First-principles data

Q: What does PBEsol at r²SCAN's lattice give for a H–Nb defect pair (H_i–Nb_Zr) in monoclinic zirconium oxide (P2_1/c, #14) (charge -1, C1 symmetry, local vibrational mode: the 3rd highest of 3)?
A: The wave number within the harmonic approximation is 924 cm⁻¹.

Q: What does DFT-PBEsol give for the band of the scissor of SH2 bonded to Zn (4 modes per cell) on H2S/zb-ZnS(110) (one molecule per top-layer Zn, 1/3 dissociated into SH and H) (lateral cell size 1.2 nm²)?
A: The harmonic vibrational frequency (intensity-weighted average) is 1102 cm⁻¹.

Q: What does rev-vdW-DF2 give for the band of the antisymmetric N-H stretch of NH2 bonded to Si (the higher in wavenumber of 2 such; one mode per cell) at the reacting site after the step N-H* + MoO2Cl2 → N-MoO2Cl* + HCl on Si(100)-(2×1), with one NH2 and one H on each dimer, and every NH2 on the same side of the row (1.2 nm² cell) (remark: the product may have lower forms)?
A: The wave number (harmonic) is 3477 cm⁻¹.

Q: What does rev-vdW-DF2 give for the band of the antisymmetric N-C stretch of CH3 bonded to N (mixed with the skeletal bend at Hf bonded to three N and three Ru; one mode per cell) at the reacting site after the step Hf(NMe2)4 → Hf(NMe2)3* + NMe2* on bare Ru(0001) (1.0 nm² cell) (remark: such values missed their lab check in r2SCAN+rVV10; the product may have lower forms)?
A: The wave number (harmonic) is 1145 cm⁻¹.